Calculated properties

We ran DFT-LDA on a rock-salt MgO supercell with 2 of its 16 Mg atoms replaced by Be ((001) layer, ε_biaxial = -2%, one quasi-random configuration, SG P1, pseudocubic setting with a ≤ b) (remark: the same calculation in PBEsol on the r2SCAN+rVV10 structure missed its lab check) and found that its optical permittivity along a is 3.11, its optical permittivity along b is 3.13 and its optical permittivity along c is 3.16.

When gaseous SeO (name: selenium monoxide) is calculated with binary-encounter-Bethe (BEB) theory on Hartree-Fock orbitals with an ωB97M-V threshold (remark: not checked against measurements), the total electron-impact ionization cross section at 100 eV is 4.90 Å², the total electron-impact ionization cross section at 200 eV is 3.90 Å², the total electron-impact ionization cross section at 500 eV is 2.30 Å² and the total electron-impact ionization cross section at 1000 eV is 1.40 Å².

We ran HSE06 ΔSCF on r2SCAN geometries on the nearest metal to an H on metal at an O vacancy holding one H (charge +1) in amorphous phase of In-Ga-Zn-O with 3:2:1 cation stoichiometry (remark: not checked against measurements; a learned potential made the glass; without the cell's charged background, about 0.2 eV higher per unit of positive charge; some sites include a lasting rearrangement of the glass) and found that its core-level In 3d binding-energy shift (relative to its element's mean in the defect-free film, mean over 5 sites where that is In) is 0.18 eV, its core-level In 3d binding-energy shift (relative to its element's mean in the defect-free film, lowest of 5 sites where that is In) is -0.03 eV and its core-level In 3d binding-energy shift (relative to its element's mean in the defect-free film, highest of 5 sites where that is In) is 0.85 eV.

We ran RPBE//r2SCAN+rVV10 on the etch step (*Si)2SiF2 + HF(g) → (*Si)SiF3 + *SiH (HF breaking the Si-Si back bond; once the site has reacted with 1 F2) on (2×1)-reconstructed Si0.5Ge0.5(100) surface with each dimer atom terminated by one fluorine atom (initial d(Si–F) = 1.59 and 1.59 Å, d(Si–Si) = 2.33 and 2.34 Å at the reacting Si, 2.34 Å bond cleaved, 1.22 nm² supercell) (remark: r2SCAN+rVV10 missed its lab check on barriers; one random arrangement of the alloy) and found that its activation barrier (from the adsorbed state) is 1.49 eV, its transition-state energy (relative to the separated reactants) is 1.47 eV and its reverse barrier is 2.24 eV.

We ran HSE06-D3//r2SCAN+rVV10 on AlCl3 adsorbed on fluorinated wurtzite ZnO(10-10), with 11.9 F per nm² (coverage 0.75 per nm², reacted: split into AlCl2 (on F and O) and Cl (on Zn), 1 Al-Cl bond opened) (remark: not checked against measurements; counts from the monomer, though the vapour can be largely dimers; the surface is metastable, as it has a lower form; other products may be lower) and found that its reactive adsorption energy from the gas (negative if exothermic) is -2.80 eV.

When interstitially incorporated Sn in amorphous W2N (seeded in the largest open-volume sites and relaxed, site-averaged) is calculated with RPBE on r2SCAN geometries (remark: not checked against measurements; a learned potential made the glass; the glass settled further at some sites), the solution energy (against bulk Sn) is 0.99 eV.

When SiCl4 adsorbed on Si(100)-(2×1), with one H on each dimer atom (1.18 nm² cell) is calculated with transition-state theory on optB88-vdW//r2SCAN+rVV10 (remark: not checked against measurements), the log10 of the rate constant of molecular desorption in s⁻¹ (150 °C) is 11.9, the log10 of the rate constant of molecular desorption in s⁻¹ (250 °C) is 12.6 and the log10 of the rate constant of molecular desorption in s⁻¹ (350 °C) is 13.1.

When a Si dangling bond back-bonded to three Si atoms near the SiO2/Si(001) interface (0.7 Å into the Si from interface 2, total charge 0, reaction: Si• + H2 → Si-H + H) is calculated with LC-ωPBE (remark: one path at one site in one model; the released atom ends up bonded, not free; an end point may not be fully relaxed; more than one step, with one saddle converged; the same calculation in HSE06 missed its lab check), the energy of the transition state relative to the neutral dangling bond alone and H2 in the gas is 1.16 eV.

We ran CCSD(T)//ωB97X-D3(BJ) on the gas-phase dissociative ionization e⁻ + dmbd → CH3C(CH2)C(CH)CH3⁺ (rearranged) + H + 2 e⁻ (parent molecule: 2,3-dimethyl-1,3-butadiene) and found that its thermochemical threshold energy at 0 K is 11.08 eV.

When the gas-phase dissociative electron attachment e⁻ + Pb(OH) → Pb + OH⁻ is calculated with PBE0-D3(BJ)//ωB97X-D3(BJ) (remark: not checked against measurements; an atom's spin-orbit lowering may be too small), the thermochemical threshold energy at 0 K is 1.19 eV.

We ran DD-r2SCAN on a vacancy of N next to interstitial H in wurtzite GaN (P63mc) (net spin 0 μB at charge +2 and 1 μB at charge +1) (remark: one charge is never the lowest (negative U); one vibration describes it poorly; such barriers missed their lab check, and real ones can be far lower) and found that its classical capture barrier from the configuration-coordinate curves (hole capture at charge +1) is 0.88 eV.

We ran B2GP-PLYP-D3(BJ)//ωB97X-D3(BJ) on the PH3⁺ + Ru(CO)4 + 2e⁻ fragmentation channel of gas-phase Ru(CO)4(PH3) under electron impact (remark: not checked against measurements) and found that its thermochemical threshold energy at 0 K is 11.08 eV.

We ran HSE06 on r2SCAN geometries on an In atom (bonded to 6 O at 2.04 to 2.40 Å) in amorphous InGaZnO4 (cooled at 3 K/ps) (defect-free, quenched sample 1) (remark: such values missed their lab check, which had only other elements; a learned potential made the glass; the sign means little, as η is near 1) and found that its quadrupole coupling C_Q of ¹¹⁵In is -223 MHz.

When polar orthorhombic (Pca21) HfO2 with uncompensated vacancies on 3.12% of the O sites ((001) film at -2% biaxial strain, Hf32O62 cell) is calculated with r2SCAN+rVV10, the mean Born effective charge of Hf is 5.14 e and the mean Born effective charge of O is -2.65 e.

When an O atom (bonded to C and Hf; one of 4 alike) of gaseous tetramethoxohafnium (Hf(OMe)4) (isolated molecule) is calculated with PBEsol ΔSCF on r2SCAN+rVV10 geometries (remark: its lab check passed, but lacked some of these elements), the core-level O 1s binding energy (from the vacuum level, calibrated to one measured line) is 537.01 eV and the core-level O 1s binding-energy shift (relative to O bonded to 2 H in gaseous H2O) is -2.89 eV.

When Hg segregated at the Σ5 (210)[001] symmetric tilt grain boundary in fcc Al (solute concentration at the boundary of 1 atom/0.89 nm²) is calculated with RPBE (remark: only its sign in r2SCAN was checked against measurements), the Rice-Wang change in the work of separation per solute atom (negative if embrittling) (solute at its most stable site on either fracture surface) is -0.63 eV.

We ran optB88-vdW//r2SCAN+rVV10 on trichloro(cyclopentadienyl)hafnium adsorbed on amorphous TiO2 with 4.1 OH per nm² (1.46 nm² cell) (remark: not checked against measurements; one patch of a glass that a learned potential made) and found that its molecular adsorption energy (negative if bound) is -1.70 eV.

When Ge(Al) in wurtzite aluminum nitride (P63mc, hexagonal) (charge +1, atom: Al with 4 N at 1.87 to 1.92 Å, 3.1 Å from the defect) is calculated with r2SCAN ΔSCF (remark: such values missed their lab check, which had only other elements), the core-level Al 2p binding-energy shift (relative to the perfect crystal) is 0.57 eV, the initial-state part of the Al 2p shift (relative to the perfect crystal) is 0.57 eV and the final-state (screening) part of the Al 2p shift (relative to the perfect crystal) is 0.00 eV.

We ran DFT (PBEsol) on the band of the bend of GeH bonded to three Ge (6 modes per cell) at the reacting site after the step Ge-H* + Hf(NMe2)4 → Ge-Hf(NMe2)3* + HNMe2 on H-terminated Ge(100)-(2×1) (one H per dimer atom) (cell area 1.3 nm²) (remark: not checked against measurements; the product may have lower forms; rough, from few k-points) and found that its infrared intensity (per cell, summed over both in-plane directions) is 3200 km/mol.

We ran r2SCAN+rVV10 on the short-circuited Pd/PbTiO3/Pd heterostructure (tetragonal P4mm film, all layers (001)-oriented) (17 cation planes thick, ending in TiO2, fcc Pd strained to fit the film, abrupt single-domain model, at the interface that the polarization points away from) (remark: not checked against measurements) and found that its areal density of contacts from the film's O to the electrode's Pd is 13.3 per nm², its shortest length of contacts from the film's O to the electrode's Pd is 2.08 Å, its mean length of contacts from the film's O to the electrode's Pd is 2.08 Å, its areal density of contacts from the film's Ti to the electrode's Pd is 26.6 per nm², its shortest length of contacts from the film's Ti to the electrode's Pd is 3.04 Å and its mean length of contacts from the film's Ti to the electrode's Pd is 3.04 Å.

We ran DFT (PBEsol) on the [001]-oriented step edge on the (110) face of cubic ruthenium aluminide (RuAl) (Pm-3m, cubic) (non-reconstructed, one atomic layer in height) (remark: the same calculation in r2SCAN+rVV10 missed its lab check) and found that its step formation energy per length (extrapolated to an isolated step from terraces 6.3 to 14.7 Å wide) is -111.5 meV/Å.

When the titanium vacancy on the silicon/titanium-terminated (001) face of C49-type TiSi2 (unreconstructed) is calculated with r2SCAN meta-GGA (remark: this method missed its lab check on pure metals' adatoms; a lower path may exist; a lower form of the defect may exist; uses lower magnetic states in which it wasn't relaxed; this ideal face wouldn't be stable in equilibrium), the migration barrier (along [100]) is 2.32 eV.

When the H-decorated interface (8.2 H/nm²) between two Si-terminated fluorite CoSi2(111) crystals (from bottom to top, no twist between close-packed directions, aligned leads) is calculated with r2SCAN meta-GGA (remark: an idealized interface), the net Bader charge per area of the H is -3.6 e/nm².

We ran scalar-relativistic r2SCAN on an isolated pair of neutral Mg and Rh atoms (lowest electronic state found, spin-unrestricted) and found that its expectation value of S² (1.8 Å apart) is 0.77, its expectation value of S² (2 Å apart) is 0.82 and its expectation value of S² (2.2 Å apart) is 0.97.

When aqueous-phase Ge-O bond scission by HBr in the SiGe oxide model cluster Ge(OH)3-OSiH3 (1 M pre-complexed etchant, +3 explicit H2O, associative route) is calculated with ωB97M-V/SMD//B3LYP-D4 (remark: this method missed its lab check), the electronic energy of the reactant complex relative to the separated reactants is -49.8 kJ/mol, the electronic energy of the first transition state relative to the separated reactants (Ge-Br forms and 2 H transfers) is -16.2 kJ/mol, the electronic energy of the intermediate relative to the separated reactants (adduct) is -25.2 kJ/mol, the electronic energy of the second transition state relative to the separated reactants (Ge-O breaks) is -19.2 kJ/mol and the electronic energy of the product complex relative to the separated reactants is -32.6 kJ/mol.

We ran HSE06 on r2SCAN geometries on a Zn atom (bonded to 4 O; 3.16 Å from the defect) at an O vacancy holding one H (charge -1; as H on metal; the missing O was bonded to 1 In, 1 Ga and 1 Zn; nearest metals Ga at 1.6 Å, In at 2.2 Å, Zn at 2.9 Å, In at 3.3 Å and In at 3.5 Å) in amorphous In-Ga-Zn oxide (In:Ga:Zn = 5:1:6) (remark: such values missed their lab check; a learned potential made the glass; it may ionize in a larger cell; metals trap two of the electrons, and in HSE06 such forms are almost never as stable as charge +1; the sign means little, as η is near 1) and found that its quadrupole coupling C_Q of ⁶⁷Zn is 11.0 MHz.

When a surface In atom (bonded to 3 F and 3 O; 1.8 Å below the surface's top heavy atom) of fluorinated bixbyite In2O3(111) at a coverage of 10.1 F atoms nm⁻² is calculated with PBEsol ΔSCF on r2SCAN+rVV10 geometries (remark: its lab check passed, but had no case like this; one of several forms of this termination), the core-level In 3d5/2 binding-energy shift (relative to the substrate's own line) is 0.03 eV.

When the reaction SiIN(CH3)2* → N(CH3)2* + SiI* on Si-terminated ZrSi2(021) (axes c < a < b) is calculated with harmonic transition-state theory on rev-vdW-DF2 (remark: this method missed its lab check on barriers), the log10 of the forward rate constant in s⁻¹ (200 °C) is 7.6, the log10 of the forward rate constant in s⁻¹ (300 °C) is 8.4, the log10 of the forward rate constant in s⁻¹ (400 °C) is 8.9 and the log10 of the backward rate constant in s⁻¹ (300 °C, per site at unit coverages) is 3.0.

We ran HSE06 hybrid DFT on Ni(B) in c-boron nitride (minimum-energy configuration at every charge state) (remark: not checked against measurements) and found that its lowest principal value of the elastic dipole (positive if it expands the crystal) (charge +1, Fermi level at the valence band top) is 14.2 eV, its middle principal value of the elastic dipole (positive if it expands the crystal) (charge +1, Fermi level at the valence band top) is 23.2 eV and its highest principal value of the elastic dipole (positive if it expands the crystal) (charge +1, Fermi level at the valence band top) is 23.2 eV.

When gaseous SnMe2(NHtBu) (name: (tert-butylamido)dimethyltin) is calculated with ωB97M-V//ωB97X-D3(BJ) (remark: not checked against measurements), the adiabatic ionization energy is 5.96 eV.

We ran LAK on r2SCAN geometries on beta-Ga2O3 (C2/m) containing 1.6×10²¹ niobium atoms per cubic centimeter in place of 4.17% of its gallium atoms (dopants: neutral and periodic, site neighbors: 6 O, lattice: undoped r2SCAN, site symmetry: m, SOC: off) (remark: not checked against measurements; dopant states pin the Fermi level, so the carrier count is an estimate) and found that its band velocity relative to the undoped band's (corrected for the array's band folding, conduction band, at the level that 0.5 electrons per dopant would reach) is 0.97, its spectral weight kept by the unfolded band (conduction band, at the level that 0.5 electrons per dopant would reach) is 94 %, its share of the band on Nb (conduction band, at the level that 0.5 electrons per dopant would reach) is 1.9 % and its share of the band on the replaced atom before doping (conduction band, at the level that 0.5 electrons per dopant would reach) is 2.2 %.

When the reaction Ru(PhEt)(chd)* → Ru(cyclo[CH2CHCHCHCHCH])(PhEt)* + H* on Ru(0001) precovered with 0.6 PhEt per nm² (1.59 nm² cell, PhEt: ethylbenzene, chd: 1,3-cyclohexadiene) is calculated with harmonic transition-state theory on optB88-vdW//rev-vdW-DF2 (remark: the same calculation in rev-vdW-DF2 missed its lab check on clean surfaces' barriers; any barrier to entering the layer is left out; may be too fast, as any rise to the separated fragments isn't counted), the log10 of the reaction probability per collision from the gas (300 °C, if the layer doesn't block it) is 0.0.